According to rev-vdW-DF2, a neutral Hf monovacancy (VHf) (site 4 of 4) in Hf4PtSe6Te4 in No. 156 (periodic cell with 45 atoms) has a mean density of states in a window of roughly ±0.4 eV centred on EF of 0.202 states/eV per atom. At the optB86b-vdW level, Zr3TiAs4 in P3m1 shows a mean density of states in a window of roughly ±0.4 eV centred on EF of 0.419 states/eV per atom.